Q: What does r2SCAN+rVV10 give for the reaction Ru(tmm)(CO)3 → C7H5O3Ru* + H* (by C-H scission; Ru(tmm)(CO)3 = tricarbonyl(trimethylenemethane)ruthenium) at a full inhibitor layer of benzenethiol (bound by PhSH → C6H5S* + ½ H2; 1.9 per nm²) on bare Ru(0001) (1.57 nm² cell) (remark: not checked against measurements; the inhibitors move aside, over an unknown barrier; the top may be a constrained point on the way into the layer)?
A: The ΔE‡ relative to the separated reactants is 0.55 eV, the activation energy Ea referenced to the adsorbed state is 1.19 eV and the transition-state energy difference between the inhibited and uninhibited surfaces (inhibited − uninhibited, each at its best site) is 4.18 eV.

Q: What does transition-state theory on rev-vdW-DF2//r2SCAN+rVV10 give for the reaction Al(iBu)3 → C12H26Al* + H* (by C-H scission; Al(iBu)3 = triisobutylaluminium) at a full inhibitor layer of aniline (bound by aniline → C6H6N* + ½ H2; 5.4 per nm²), less one molecule per cell, on bare Cu(111) (1.48 nm² cell, gas at 10 Pa) (remark: not checked against measurements; assumes that the H is carried off; with estimated vibrations)?
A: The log10 of net reaction events per site per second at 150 °C, disregarding competing reactions is -15.0, the log10 of net reaction events per site per second at 250 °C, disregarding competing reactions is -12.6 and the log10 of net reaction events per site per second at 350 °C, disregarding competing reactions is -10.9.

Q: What does transition-state theory on r2SCAN+rVV10 give for the reaction Ru(acac)2(CO)2 → RuC12H14O6* (in which the surface's Si-Si bond parts; Ru(acac)2(CO)2 = bis(acetylacetonato)dicarbonylruthenium) on Si(100)-(2×1):H with one H per dimer atom (2.36 nm² surface unit cell, gas-phase pressure of 10 Pa) (remark: this method missed its lab check on sticking probabilities; with estimated vibrations)?
A: The log10 of the forward prefactor in s⁻¹ at 250 °C, with the adsorbed state as the initial state is 12.8 and the log10 of the first-order rate constant for reaction of the adsorbed species, in s⁻¹, at 250 °C is -9.0.

Task: estimate the r2SCAN+rVV10 result for the reaction MoOF4 → MoOF4* (between the inhibitors) at a full inhibitor layer of butanethiol (bound by BuSH → C4H9S* + ½ H2; 6.1 per nm²), less one molecule per cell, on bare W(110) (1.48 nm² cell) (remark: not checked against measurements; the reference layer relaxed to a lower form; the top may be a constrained point on the way into the layer).
Answer: ΔE‡ relative to the separated reactants -1.58 eV

Task: estimate the transition-state theory on ωB97M-V//r2SCAN+rVV10 result for the reaction [C4H10N]* + HfCl4 → Cl* + [C4H10N]HfCl3 at a full inhibitor layer of butylamine (bound by BuNH2 + OH* → C4H10N* + H2O; 4.2 per nm²) on amorphous HfO₂ film surface with an areal OH density of 6.7/nm² (1.19 nm² surface unit cell, gas-phase pressure of 10 Pa) (remark: not checked against measurements; one patch of a glass that a learned potential made; with estimated vibrations).
Answer: log10 of net reaction events per site per second at 150 °C, disregarding competing reactions 0.3, log10 of net reaction events per site per second at 250 °C, disregarding competing reactions 0.1 and log10 of net reaction events per site per second at 350 °C, disregarding competing reactions -0.1

Q: What does transition-state theory on optB88-vdW//r2SCAN+rVV10 give for tricarbonyl(trimethylenemethane)ruthenium adsorbed on α-cristobalite SiO2(101) with 4.9 OCH3 per nm² (1.63 nm² cell, gas at 10 Pa) (remark: not checked against measurements)?
A: The log10(equilibrium coverage) of the molecularly adsorbed species at 250 °C, as a fraction of sites and with reactions neglected is -7.4.

Task: estimate the transition-state theory on rev-vdW-DF2//r2SCAN+rVV10 result for Mo(CO)6 adsorbed on a full inhibitor layer of trimethoxy(phenyl)silane (bound by SiPh(OMe)3 → SiC8H11O2* + CH3O*; 1.1 per nm²), less one molecule per cell, on bare TiN(100) (1.78 nm² cell, gas at 10 Pa) (remark: not checked against measurements; its electronic state is in doubt; with estimated vibrations).
Answer: log10(equilibrium coverage) of the molecularly adsorbed species at 250 °C, as a fraction of sites and with reactions neglected -0.9

Q: What does rev-vdW-DF2//r2SCAN+rVV10 give for tris(tert-butoxy)(hydroxy)silane adsorbed on a full inhibitor layer of aniline (bound by aniline → C6H6N* + ½ H2; 2.6 per nm²), less one molecule per cell, on clean Mo(110) surface (slab cell with a surface area of 1.54 nm²) (remark: not checked against measurements)?
A: The ΔE_ads for the molecularly adsorbed state (negative = stable) is -1.23 eV.